Calculated properties

Within r²SCAN+rVV10, an I(S) center (site 2 of 3) in Pb6S5Se (space group P-3m1) (1-in-15 replacement) is found to have a substitution energy of 0.79 eV.